formula & space group & theory & calculated electronic band gap [eV] \\
\hline
orthorhombic TiTaRh5Pt & No. 25 & GGA-PBEsol & 0.0 \\